Simulation summary

An O atom (neighbours Zn at 1.97 Å (which has 4 O), Zn at 2.05 Å (4 O), Zn at 2.07 Å (5 O), In at 2.10 Å (6 O)) in amorphous In-Zn oxide (In:Zn = 1:2) (defect-free, quenched sample 5, 1 eV broadening, energy scale calibrated to ZnO's measured peak) was studied in LAK with a full core hole on r2SCAN geometries (remark: not checked against measurements; a learned potential made the glass), where its oxygen K-edge photoabsorption cross section at peak 1 of 3 equals 1.07 Mb, its σ_abs at O K-edge peak 2 of 3 equals 0.76 Mb and its oxygen K-edge X-ray absorption cross section at peak 3 of 3 equals 0.37 Mb.
Within LAK with a full core hole on r2SCAN geometries, an O atom (neighbours Ga at 1.83 Å (which has 4 O), Zn at 1.98 Å (4 O), In at 2.09 Å (5 O)) in low-density a-InGaZnO4 (ρ = 4.75 g/cm³) (pristine, quenched model 7, 1 eV broadening, energies calibrated against the measured ZnO peak) (remark: not checked against measurements; a learned potential made the glass) is found to have an oxygen K-edge photoabsorption cross section at peak 1 of 4 of 0.98 Mb, a σ_abs at O K-edge peak 2 of 4 of 0.68 Mb, an oxygen K-edge X-ray absorption cross section at peak 3 of 4 of 0.57 Mb and an O K-edge NEXAFS peak height (absolute cross section, 4th of 4 peaks) of 0.42 Mb.
An O atom (of a hydroxyl; neighbours Ga at 2.08 Å (which has 5 O), In at 2.18 Å (5 O), In at 2.38 Å (6 O); H at 0.989 Å; 0.99 Å from the defect) at interstitial H (charge +1; as a hydroxyl; nearest metals Ga at 2.4 Å, Zn at 2.5 Å, In at 2.6 Å, In at 2.8 Å and Zn at 3.4 Å) in amorphous In-Ga-Zn oxide (In:Ga:Zn = 1:4:1) (1 eV broadening, energy scale calibrated to ZnO's measured peak) was studied in LAK with a full core hole on r2SCAN geometries (remark: not checked against measurements; a learned potential made the glass), where its oxygen K-edge photoabsorption cross section at peak 1 of 2 equals 1.36 Mb and its σ_abs at O K-edge peak 2 of 2 equals 0.99 Mb.
An O atom (neighbours Ga at 1.88 Å (which has 4 O), Ga at 1.98 Å (4 O), Zn at 2.00 Å (4 O)) in Ga-Zn-O in the amorphous phase (Ga:Zn at. ratio 5:1) (pristine, quenched model 8, 1 eV broadening, energies calibrated against the measured ZnO peak) was studied in r2SCAN with a full core hole (remark: not checked against measurements; a learned potential made the glass), where its oxygen K-edge photoabsorption cross section at peak 1 of 3 equals 1.35 Mb, its σ_abs at O K-edge peak 2 of 3 equals 0.69 Mb and its oxygen K-edge X-ray absorption cross section at peak 3 of 3 equals 0.54 Mb.
An O atom (neighbours Ga at 1.91 Å (which has 6 O), Ga at 1.93 Å (5 O), In at 2.16 Å (5 O)) in In-Ga-O in the amorphous phase (In:Ga at. ratio 2:1) (pristine, quenched model 2, 1 eV broadening, energies calibrated against the measured ZnO peak) was studied in r2SCAN with a full core hole (remark: not checked against measurements; a learned potential made the glass), where its oxygen K-edge photoabsorption cross section at peak 1 of 2 equals 0.90 Mb and its σ_abs at O K-edge peak 2 of 2 equals 1.07 Mb.
An O atom (neighbours Ga at 1.85 Å (which has 4 O), Ga at 1.86 Å (4 O), In at 2.18 Å (6 O)) in In-Ga-O in the amorphous phase (In:Ga at. ratio 1:5) (pristine, quenched model 6, 1 eV broadening, energies calibrated against the measured ZnO peak) was studied in r2SCAN with a full core hole (remark: not checked against measurements; a learned potential made the glass), where its oxygen K-edge photoabsorption cross section at peak 1 of 3 equals 1.14 Mb, its σ_abs at O K-edge peak 2 of 3 equals 0.99 Mb and its oxygen K-edge X-ray absorption cross section at peak 3 of 3 equals 0.36 Mb.